Calculations on the reaction AlH3(N(CH3)3)* → AlH3* + N(CH3)3* on Al-terminated θ-CuAl2(001) precovered with 1.1 hfac per nm² (1.83 nm² cell, hfac: hexafluoroacetylacetonate) with rev-vdW-DF2 (remark: this method missed its lab check on clean surfaces' barriers; the saddle has no imaginary mode on a rigid slab; the clean surface's cell may differ in width) yield a difference in gas-referenced transition-state energy between the covered and clean surfaces (covered − clean) of 0.06 eV.
With r2SCAN+rVV10//rev-vdW-DF2, we obtain for SiH₂I₂* → SiH₂I* + I* on Si-terminated C54-TiSi₂(111) with preadsorbed N(CH₃)₂ at 3.7 nm⁻² (cell cross-section 1.36 nm^2) (remark: the same calculation in rev-vdW-DF2 missed its lab check on clean surfaces' barriers; the layer rearranges into a higher form than its reference, and a lower one may exist; the clean surface was searched harder than the layer; it binds differently on the clean surface) a difference in gas-referenced transition-state energy between the covered and clean surfaces (covered − clean) of 0.34 eV.
Calculations on the reaction Sc(Me-amd)Cp2* + H* → ScCp2* + HMe-amd* on Al/Sc-terminated Al3Sc(111) precovered with 6.9 H per nm² (2.03 nm² cell, HMe-amd: N,N'-dimethylacetamidine, Me-amd: N,N'-dimethylacetamidinate) with RPBE//rev-vdW-DF2 (remark: the layer rearranges into a higher form than its reference, and a lower one may exist; the search may have missed a lower arrangement of the layer; only an estimate, as no saddle converged; the clean surface's cell may differ in width; the clean surface's value is doubtful) yield a difference in gas-referenced transition-state energy between the covered and clean surfaces (covered − clean) of 0.39 eV.
Calculations on the reaction HI* → H* + I* on Ru(0001) precovered with 1.9 (EtCp) per nm² (cell cross-section 1.59 nm^2) with RPBE//rev-vdW-DF2 (remark: the clean surface's value is doubtful; the clean surface's cell may differ in width) yield a difference in gas-referenced transition-state energy between the covered and clean surfaces (covered − clean) of 0.75 eV.